crystal  symmetry  method  ρ [g/cm³]  decomposition energy (negative if stable) [meV/atom]  cohesive energy [eV/atom]  DOS at EF [per eV per atom]
TiTa2B4  Immm  DFT (r2SCAN)  10.65  15  7.45  0.18